Q: What does r²SCAN+rVV10 give for amorphous As25Ge7Se68 (remark: a learned potential made the glass)?
A: The material density is 4.310 g/cc, the Young's modulus is 13.8 GPa, the average number of nearest neighbors per atom is 2.40, the avg. bond length is 2.406 Å and the ΔE_f is -0.0559 eV/atom.

Task: estimate the r²SCAN+rVV10 result for amorphous Ga20Ge16Se64 (remark: a learned potential made the glass).
Answer: material density 4.426 g/cc, Young's modulus 23.0 GPa, average number of nearest neighbors per atom 2.90, avg. bond length 2.407 Å and ΔE_f -0.379 eV/atom

Task: estimate the r²SCAN+rVV10 result for amorphous Ge29Si24Sb16Te31 (remark: a learned potential made the glass).
Answer: material density 4.987 g/cc, Young's modulus 40.0 GPa, average number of nearest neighbors per atom 3.26, avg. bond length 2.584 Å and ΔE_f 0.112 eV/atom

Task: estimate the r²SCAN+rVV10 result for amorphous Si0.63B0.24Y0.13O0.511N0.87 (remark: a learned potential made the glass).
Answer: material density 3.038 g/cc, Young's modulus 148 GPa, mean cation coordination number 4.04, avg. bond length 1.799 Å and ΔE_f -1.77 eV/atom